amorphous 4:1:1 indium-gallium-zinc oxide, O atom (neighbours In at 2.08 Å (which has 6 O), In at 2.08 Å (6 O), In at 2.13 Å (5 O)), quenched sample no. 5, free of defects, convolved with a 1 eV broadening function, energies calibrated on the observed peak of ZnO by r2SCAN with half a core hole (remark: not checked against measurements; a learned potential made the glass) → σ<sub>peak</sub> (O K-edge absorption, 1st of 2 peaks) 1.08 Mb, O K-edge absorption cross section at the 2nd of 2 peaks 1.03 Mb
amorphous In-Ga-Zn oxide (In:Ga:Zn = 3:2:1), O atom (neighbours Ga at 1.89 Å (which has 4 O), In at 2.06 Å (5 O), In at 2.16 Å (6 O)), defect-free, quenched sample 8, 1 eV broadening, energy scale calibrated to ZnO's measured peak by LAK with a full core hole on r2SCAN geometries (remark: not checked against measurements; a learned potential made the glass) → σ<sub>peak</sub> (O K-edge absorption, 1st of 2 peaks) 0.94 Mb, O K-edge absorption cross section at the 2nd of 2 peaks 0.76 Mb
amorphous InGaO_x (In/Ga = 2/1), O atom (neighbours In at 2.06 Å (which has 6 O), In at 2.09 Å (5 O), In at 2.12 Å (6 O), In at 2.36 Å (6 O)), quenched sample no. 4, free of defects, convolved with a 1 eV broadening function, energies calibrated on the observed peak of ZnO by LAK with a full core hole on r2SCAN geometries (remark: not checked against measurements; a learned potential made the glass) → σ<sub>peak</sub> (O K-edge absorption, 1st of 4 peaks) 1.00 Mb, O K-edge absorption cross section at the 2nd of 4 peaks 0.75 Mb, peak absorption cross section σ<sub>peak</sub> at the oxygen K edge (3rd peak out of 4) 0.76 Mb, absolute height of the 4th of 4 oxygen K-edge XAS peaks 0.41 Mb
amorphous GaZnO_x (Ga/Zn = 1/1), mean spectrum of 8 random O atoms, quenched sample no. 4, free of defects, convolved with a 1 eV broadening function, energies calibrated on the observed peak of ZnO by r2SCAN with half a core hole (remark: not checked against measurements; a learned potential made the glass) → σ<sub>peak</sub> (O K-edge absorption, 1st of 2 peaks) 1.01 Mb, O K-edge absorption cross section at the 2nd of 2 peaks 0.96 Mb
amorphous In-Ga-Zn oxide (In:Ga:Zn = 2:3:1), O atom (neighbours Ga at 1.85 Å (which has 4 O), In at 2.09 Å (5 O), In at 2.14 Å (4 O); 2.57 Å from the defect) at an O vacancy (charge +2; the missing O was bonded to 3 In; nearest metals In at 2.2 Å, In at 2.4 Å, In at 2.7 Å, Ga at 2.8 Å and Zn at 3.3 Å), 1 eV broadening, energy scale calibrated to ZnO's measured peak by r2SCAN with half a core hole (remark: not checked against measurements; a learned potential made the glass) → σ<sub>peak</sub> (O K-edge absorption, 1st of 3 peaks) 0.88 Mb, O K-edge absorption cross section at the 2nd of 3 peaks 1.04 Mb, peak absorption cross section σ<sub>peak</sub> at the oxygen K edge (3rd peak out of 3) 0.78 Mb
amorphous phase of InGaZnO<sub>4</sub> (270 K/ps quench), O atom (neighbours Ga at 1.80 Å (which has 4 O), Zn at 2.00 Å (5 O), In at 2.11 Å (6 O)), quenched sample no. 7, free of defects, convolved with a 1 eV broadening function, energies calibrated on the observed peak of ZnO by LAK with a full core hole on r2SCAN geometries (remark: not checked against measurements; a learned potential made the glass) → σ<sub>peak</sub> (O K-edge absorption, 1st of 3 peaks) 1.05 Mb, O K-edge absorption cross section at the 2nd of 3 peaks 0.72 Mb, peak absorption cross section σ<sub>peak</sub> at the oxygen K edge (3rd peak out of 3) 0.59 Mb
amorphous In-Zn oxide (In:Zn = 5:1), O atom (neighbours Zn at 1.85 Å (which has 4 O), In at 2.04 Å (5 O), In at 2.04 Å (6 O)), defect-free, quenched sample 4, 1 eV broadening, energy scale calibrated to ZnO's measured peak by r2SCAN with a full core hole (remark: not checked against measurements; a learned potential made the glass) → O K-edge XAS cross section at the maximum of the sole peak 0.81 Mb
amorphous In-Ga-Zn oxide (In:Ga:Zn = 1:3:2), O atom (neighbours Ga at 1.83 Å (which has 4 O), Ga at 1.85 Å (4 O), Zn at 1.96 Å (4 O)), defect-free, quenched sample 7, 1 eV broadening, energy scale calibrated to ZnO's measured peak by r2SCAN with half a core hole (remark: not checked against measurements; a learned potential made the glass) → σ<sub>peak</sub> (O K-edge absorption, 1st of 2 peaks) 1.22 Mb, O K-edge absorption cross section at the 2nd of 2 peaks 1.20 Mb